r2SCAN+U+rVV10 predicts that trigonal Br$_6$SnTlV in P312 has an average volume of thallium atoms by Bader partitioning of 32.5 Å^3, an average volume of tin atoms by Bader partitioning of 19.7 Å^3, an average volume of vanadium atoms by Bader partitioning of 11.6 Å^3 and an average volume of bromine atoms by Bader partitioning of 38.0 Å^3.

DFT-r2SCAN gives Cr2Rh3Pt3 in Pmmm an average volume of chromium atoms by Bader partitioning of 9.5 Å^3, an average volume of rhodium atoms by Bader partitioning of 14.6 Å^3 and an average volume of platinum atoms by Bader partitioning of 16.9 Å^3.